formula  symmetry  functional  shear modulus [GPa]  Young's modulus [GPa]
BiLiSiO₄  Pna2₁  r²SCAN  39  98
CuSr₂O₂Cl  R3̄m  r²SCAN  21  55